First-principles data

| Crystal | Case | Method | Remark | Result |
|---|---|---|---|---|
| monoclinic HfO2 (-111) surface after fluorination (18.3 × 10¹⁴ F atoms/cm²) | N atom (bonded to H and 2 C, and to Hf of the surface) of intact adsorbed HNMe2, coverage 0.76 per nm² | r2SCAN ΔSCF on r2SCAN+rVV10 geometries | its lab check passed, but had no case like this; the surface is metastable, as it has a lower form; a bond of the surface opens | BE(N 1s) relative to E_vac of the surface prior to adsorption (single-line experimental calibration) 406.15 eV |
| bare (0001)-oriented β-Si3N4 surface | surface N atom (bonded to 2 Si, and to N of the adsorbate; 0.3 Å below the adsorbate-free surface's top heavy atom) beside intact adsorbed N2O, coverage 0.67 per nm² | HSE06 ΔSCF on r2SCAN+rVV10 geometries | its lab check passed, but had no case like this; the surface is metastable, as it has a lower form | BE(N 1s) relative to E_vac of the surface prior to adsorption (single-line experimental calibration) 404.93 eV; binding energy offset of the nitrogen 1s photoemission peak from the substrate's own peak 2.27 eV |